Calculated properties

TaNb₈ in #139
functional: SevenNet-l3i5 (machine-learned potential)
remark: without LO-TO splitting
top optical phonon: 191 cm-1

HfZrNb2Sn2 in I4mm
functional: DFT-PBEsol
remark: without LO-TO splitting
top optical phonon: 246 cm-1

NbPd2Al3 in P4/mmm
functional: PET-OMat-S (machine-learned potential)
remark: without LO-TO splitting
top optical phonon: 310 cm-1

RhGeO₄ in #65
functional: SevenNet-l3i5 (machine-learned potential)
remark: without LO-TO splitting
top optical phonon: 769 cm-1

VTlF₂ in #166
functional: CHGNet 0.3.0 (machine-learned potential)
remark: without LO-TO splitting
top optical phonon: 361 cm-1

Pd₄Si in #125
functional: DFT-PBEsol
remark: without LO-TO splitting
top optical phonon: 379 cm-1

Ca₂Mg₃Y in #123
functional: DFT-PBEsol
remark: without LO-TO splitting
top optical phonon: 215 cm-1

Cu₂Ru₃O₈ in #12
functional: MACE-MPA-0 (machine-learned potential)
remark: doubtful: it relaxed to a cell whose proportions differ from the given one's by over 8%; without LO-TO splitting
top optical phonon: 613 cm-1

TiP₂S₆ in #146
functional: rVV10
remark: without LO-TO splitting
top optical phonon: 546 cm-1

Ni₃Sn₂ in #166
functional: SevenNet-l3i5 (machine-learned potential)
remark: without LO-TO splitting
top optical phonon: 249 cm-1

Ti₄SbN₂S in #187
functional: DFT-PBEsol
remark: without LO-TO splitting
top optical phonon: 585 cm-1

Mg2SnSiAs4 in I-4
functional: DFT-PBEsol
remark: without LO-TO splitting
top optical phonon: 377 cm-1

BaVAs2O8 in C2/m
functional: DFT-PBEsol
remark: without LO-TO splitting
top optical phonon: 882 cm-1

RuPdZnGa in #216
functional: DFT-PBEsol
remark: without LO-TO splitting
top optical phonon: 215 cm-1

Pd₆InBi₂ in #189
functional: MACE-MPA-0 (machine-learned potential)
remark: without LO-TO splitting
top optical phonon: 169 cm-1

FePt4Ni3 in I4/mmm
functional: EAM (force field)
remark: without LO-TO splitting
top optical phonon: 243 cm-1

SrGe₂P₂ in #166
functional: rVV10
remark: without LO-TO splitting
top optical phonon: 299 cm-1

PtBiS in P213
functional: PET-MAD-S 1.6 (machine-learned potential)
remark: without LO-TO splitting
top optical phonon: 249 cm-1

Rh₄Ni in #71
functional: DFT-PBEsol
remark: without LO-TO splitting
top optical phonon: 233 cm-1

CaZn₂GaSi in #119
functional: DFT-PBEsol
remark: without LO-TO splitting
top optical phonon: 242 cm-1

Ti₄VBi₂ in #140
functional: MACE-MPA-0 (machine-learned potential)
remark: without LO-TO splitting
top optical phonon: 233 cm-1

Pd₇InSb₂ in #139
functional: DFT-PBEsol
remark: without LO-TO splitting
top optical phonon: 213 cm-1

Mo₃MnGa₂C₂ in #156
functional: DFT-PBEsol
remark: without LO-TO splitting
top optical phonon: 662 cm-1

InAlTe₂ in #160
functional: DFT-PBEsol
remark: without LO-TO splitting
top optical phonon: 279 cm-1

RhAg₂F₈ in #12
functional: DFT-PBEsol
remark: without LO-TO splitting
top optical phonon: 608 cm-1

SrGa₆ in #125
functional: SevenNet-l3i5 (machine-learned potential)
remark: without LO-TO splitting
top optical phonon: 189 cm-1

Y₄N₂S₂Se in #12
functional: DFT-PBEsol
remark: without LO-TO splitting
top optical phonon: 646 cm-1

ZrAu₂Al in #194
functional: EAM (force field)
remark: without LO-TO splitting
top optical phonon: 230 cm-1

TiRh₅Ga₄ in #123
functional: DFT-PBEsol
remark: without LO-TO splitting
top optical phonon: 274 cm-1

Ti₃Rh₂Pt₂ in #12
functional: PET-OMat-S (machine-learned potential)
remark: without LO-TO splitting
top optical phonon: 267 cm-1

Fe4GaAl5 in P4/mmm
functional: SevenNet-0 (machine-learned potential)
remark: doubtful: it relaxed to a cell whose proportions differ from the given one's by over 8%; without LO-TO splitting
top optical phonon: 281 cm-1

Ti₂PdS₆ in #2
functional: PET-OMAD-S+D3(BJ) (machine-learned potential)
remark: without LO-TO splitting
top optical phonon: 438 cm-1